{"formula": "TaNbW2Mo2", "sg": "#38", "case": "(0 1 0) face, 6.8 Å film", "xc": "DFT-PBEsol", "E_surf [J m-2]": 3.2}
{"formula": "2H-ZnSe", "case": "(10-10) face, 3.4 Å film", "experiment": "ZnSe (F-43m): surface energy = 0.6 J/m² ((110) face, fracture energy, fracture experiments)", "xc": "PET-OMAD-S (machine-learned potential)", "E_surf [J m-2]": 0.3}
{"formula": "L10 NiPt", "sg": "P4/mmm", "case": "(110) surface, 5.8 Å film", "xc": "DFT-PBE", "E_surf [J m-2]": 2.0}
{"formula": "Nb2SiC", "sg": "#123", "case": "(1 1 0) face, 4.8 Å film", "xc": "PET-OMAD-S (machine-learned potential)", "E_surf [J m-2]": 0.6}
{"formula": "white tin (Sn)", "case": "(1 0 0) face, 8.9 Å film", "experiment": "Sn (I41/amd): mean surface energy = 0.685 J/m² (in Sn vapour, wire stretching)", "xc": "DFT-PBE", "E_surf [J m-2]": 0.4}
{"formula": "TiCo2Al", "sg": "#123", "case": "(1 1 0) face, 6.2 Å film", "xc": "DFT-PBEsol", "E_surf [J m-2]": 2.1}
{"formula": "SrInAl2Sb", "sg": "#156", "case": "(11-20) face, 9.0 Å film", "xc": "DFT-PBEsol", "E_surf [J m-2]": 0.5}
{"formula": "Sc2AlN3", "sg": "#36", "case": "(1 0 0) face, 16.0 Å film", "xc": "PET-OMat-S (machine-learned potential)", "E_surf [J m-2]": 1.4}
{"formula": "Mg3HgSTe3", "sg": "#156", "case": "(11-20) face, 8.9 Å film", "xc": "PET-MAD-S 1.6 (machine-learned potential)", "E_surf [J m-2]": 0.3}
{"formula": "CdHgZn3S5", "sg": "R3m", "case": "(11-20) surface, 3.9 Å film", "xc": "DFT-PBE", "remark": "doubtful: it includes the strain energy of another functional's geometry", "E_surf [J m-2]": 0.2}
{"formula": "MnNiTe2", "sg": "P-3m1", "case": "(10-10) surface, 3.5 Å film", "xc": "MACE-MPA-0 (machine-learned potential)", "E_surf [J m-2]": 0.3}
{"formula": "MnP-type ZrTe", "sg": "#62", "case": "(0 1 0) face, 3.7 Å film", "xc": "DFT-PBEsol", "E_surf [J m-2]": 0.9}